compound; case; method; remark; result
non-crystalline Ta2O5 with 4.7 surface OH groups per square nanometer; inhibitor layer of acetic acid (bound by AcOH + OH* → C2H3O2* + H2O), A = 1.27 nm² per cell; r²SCAN+rVV10; "this method missed its lab check on layers' densities and losses; one patch of a glass that a learned potential made; the slab has a lower form"; "ΔE per molecule added, θ = 0 → 0.8 nm⁻² -0.51 eV; ΔE per molecule added, θ = 0.8 → 1.6 nm⁻² -0.50 eV; ΔE per molecule added, θ = 1.6 → 2.4 nm⁻² -0.20 eV; ΔE per molecule added, θ = 2.4 → 3.1 nm⁻² -0.11 eV; ΔE per molecule added, θ = 3.1 → 3.9 nm⁻² -0.01 eV"
bare wurtzite ZnO(10-10); ordered monolayer of the thiol C10H5F17S (R-SH → RS* + H*, R = 1H,1H,2H,2H-perfluorodecyl, H* on a surface anion); rev-vdW-DF2; "not checked against measurements; a small difference, which magnifies errors"; "grafting energy per additional molecule between grafting densities of 1.99 and 2.39 nm⁻² (negative = favourable) -2.5 eV; grafting energy per additional molecule between grafting densities of 2.39 and 2.98 nm⁻² (negative = favourable) -2.5 eV"
(101) face of α-cristobalite (SiO2) bearing 4.9 single silanol groups per square nanometre; ordered monolayer of the silanetriol C11H26O4Si (O-H* + R-Si(OH)3 → O-Si(OH)2R* + H2O, R = 11-hydroxyundecyl); r²SCAN+rVV10 on rev-vdW-DF2 geometries; "not checked against measurements; the silanes aren't cross-linked; a small difference, which magnifies errors"; grafting energy per additional molecule between grafting densities of 2.45 and 4.90 nm⁻² (negative = favourable) -1.8 eV
clean molybdenum (110) surface; inhibitor layer of 1-hexyne (bound by BuCCH → C6H9* + ½ H2), A = 1.54 nm² per cell; r²SCAN+rVV10; this method missed its lab check on layers' densities and losses; "ΔE per molecule added, θ = 0 → 0.7 nm⁻² -3.98 eV; ΔE per molecule added, θ = 0.7 → 1.3 nm⁻² -3.97 eV; ΔE per molecule added, θ = 1.3 → 2 nm⁻² -3.93 eV; ΔE per molecule added, θ = 2 → 2.6 nm⁻² -3.80 eV; ΔE per molecule added, θ = 2.6 → 3.3 nm⁻² -3.55 eV; ΔE per molecule added, θ = 3.3 → 3.9 nm⁻² -3.46 eV"
bare Cu(111) substrate; ordered monolayer of the phosphonic acid C10H6F17O3P (R-PO(OH)2 → RPO3* + H2, R = 1H,1H,2H,2H-perfluorodecyl); rev-vdW-DF2; "not checked against measurements; a small difference, which magnifies errors"; "grafting energy per additional molecule between grafting densities of 2.60 and 3.04 nm⁻² (negative = favourable) -2.0 eV; grafting energy per additional molecule between grafting densities of 3.04 and 3.64 nm⁻² (negative = favourable) -1.4 eV"
bare (001) face of TiSi2 in the C54 structure (Strukturbericht notation); inhibitor layer of acetic acid (bound by AcOH → C2H3O2* + H*), A = 1.57 nm² per cell; rev-vdW-DF2//r²SCAN+rVV10; "r2SCAN+rVV10 missed its lab check on layers' densities and losses; the slab has a lower form"; "ΔE per molecule added, θ = 0 → 0.6 nm⁻² -2.43 eV; ΔE per molecule added, θ = 0.6 → 1.3 nm⁻² -2.42 eV; ΔE per molecule added, θ = 1.3 → 1.9 nm⁻² -2.20 eV; ΔE per molecule added, θ = 1.9 → 2.6 nm⁻² -1.81 eV; ΔE per molecule added, θ = 2.6 → 3.2 nm⁻² -2.17 eV; ΔE per molecule added, θ = 3.2 → 3.8 nm⁻² -0.97 eV"
clean (111) facet of Cu2O; ordered monolayer of the sulfonic acid C10H5F17O3S (R-SO3H → RSO3* + H*, R = 1H,1H,2H,2H-perfluorodecyl, H* on a surface anion); rev-vdW-DF2; "not checked against measurements; a non-stoichiometric surface may be more stable; a small difference, which magnifies errors; at one density or more, includes a rearrangement of the surface"; "grafting energy per additional molecule between grafting densities of 1.61 and 2.15 nm⁻² (negative = favourable) -2.9 eV; grafting energy per additional molecule between grafting densities of 2.15 and 3.23 nm⁻² (negative = favourable) -3.2 eV"
bare Ta(110) substrate; ordered monolayer of the phosphonic acid C18H39O3P (R-PO(OH)2 → RPO3H* + ½ H2, R = octadecyl); optB88-vdW on rev-vdW-DF2 geometries; "not checked against measurements; a small difference, which magnifies errors"; "grafting energy per additional molecule between grafting densities of 3.72 and 4.35 nm⁻² (negative = favourable) -5.0 eV; grafting energy per additional molecule between grafting densities of 4.35 and 5.21 nm⁻² (negative = favourable) -4.3 eV"
bare TiN(100); inhibitor layer of methanesulfonic acid (bound by MeSO3H → CH3SO3* + ½ H2), 1.78 nm² cell; rev-vdW-DF2//r²SCAN+rVV10; "r2SCAN+rVV10 missed its lab check on layers' densities and losses; its electronic state is in doubt"; ΔE per molecule added, θ = 5.6 → 6.2 nm⁻² 3.76 eV
Si(111) with every atop Si site capped by one H atom; ordered monolayer of the alkyne C20H38 (Si-H* + R-C≡CH → Si-CH=CHR*, R = octadecyl); BEEF-vdW on rev-vdW-DF2 geometries; "not checked against measurements; a small difference, which magnifies errors"; "grafting energy per additional molecule between grafting densities of 3.13 and 3.91 nm⁻² (negative = favourable) -3.4 eV; grafting energy per additional molecule between grafting densities of 3.91 and 5.21 nm⁻² (negative = favourable) 3.9 eV"
bare monoclinic WO3(001); ordered monolayer of the sulfonic acid C12H26O3S (R-SO3H → RSO3* + H*, R = dodecyl, H* on a surface anion); BEEF-vdW on rev-vdW-DF2 geometries; "not checked against measurements; a small difference, which magnifies errors; at one density or more, protons moved, so the layer isn't quite the equation's product"; grafting energy per additional molecule between grafting densities of 1.84 and 3.69 nm⁻² (negative = favourable) -1.4 eV
bare Ag(111) substrate; ordered monolayer of the thiol C2H6S (R-SH → RS* + ½ H2, R = ethyl); r²SCAN+rVV10 on rev-vdW-DF2 geometries; "not checked against measurements; without the metal adatoms that real thiolates bind; a small difference, which magnifies errors"; "grafting energy per additional molecule between grafting densities of 3.97 and 4.63 nm⁻² (negative = favourable) -1.0 eV; grafting energy per additional molecule between grafting densities of 4.63 and 5.56 nm⁻² (negative = favourable) -0.4 eV"
bare α-Al2O3(0001); ordered monolayer of the carboxylic acid C13H23F3O2 (R-COOH → RCOO* + H*, R = 12,12,12-trifluorododecyl, H* on a surface anion); rev-vdW-DF2; "not checked against measurements; a small difference, which magnifies errors"; grafting energy per additional molecule between grafting densities of 2.56 and 3.41 nm⁻² (negative = favourable) -3.9 eV
clean ruthenium (0001) surface; inhibitor layer of butanal (bound by butanal → C4H7O* + ½ H2), A = 1.57 nm² per cell; r²SCAN+rVV10; this method missed its lab check on layers' densities and losses; ΔE per molecule added, θ = 3.8 → 4.4 nm⁻² 0.04 eV
non-crystalline HfO2 with 6.7 surface OH groups per square nanometer; inhibitor layer of pyrrole (bound by pyrrole + OH* → C4H4N* + H2O), A = 1.19 nm² per cell; rev-vdW-DF2//r²SCAN+rVV10; "r2SCAN+rVV10 missed its lab check on layers' densities and losses; one patch of a glass that a learned potential made; the full layer is unfavourable at 200 °C and 100 Pa"; "ΔE per molecule added, θ = 2.5 → 3.3 nm⁻² 0.48 eV; ΔE per molecule added, θ = 3.3 → 4.2 nm⁻² 1.18 eV"
clean tungsten (110) surface; inhibitor layer of hexamethyldisilazane (bound by SiMe3(NHSiMe3) → Si2C6H18N* + ½ H2), A = 1.48 nm² per cell; r²SCAN+rVV10; "this method missed its lab check on layers' densities and losses; a molecule has in effect broken"; ΔE per molecule added, θ = 1.3 → 2 nm⁻² -1.45 eV